First-principles data

ZrIrCuZn (I-4m2), on the lattice of ZrIrPtZn by DFT-r2SCAN -> density of states within about 0.2 eV of the Fermi energy 0.577 states/eV per atom, average Fermi velocity 3.282 10⁵ m/s, polarization-averaged intraband plasma energy 3.355 eV, ħω_p,ab 3.373 eV, Drude plasma frequency for light polarized along c 3.321 eV, ρ × λ (directional average) 15.27 10⁻¹⁶ Ω m²
cubic CuRh2Sn (Fm-3m, cubic), constrained to the Rh2CuGe lattice by DFT (LDA) -> density of states within about 0.2 eV of the Fermi energy 0.343 states/eV per atom, average Fermi velocity 5.688 10⁵ m/s
rhombohedral ordered Hg0.8Mg0.2S (R-3m, rhombohedral) by DFT-PBEsol (remark: doubtful) -> density of states within about 0.2 eV of the Fermi energy 0.384 states/eV per atom
tetragonal AgPt (P4/nmm, tetragonal), constrained to the RuPt lattice by SCAN -> density of states within about 0.2 eV of the Fermi energy 0.741 states/eV per atom, average Fermi velocity 4.744 10⁵ m/s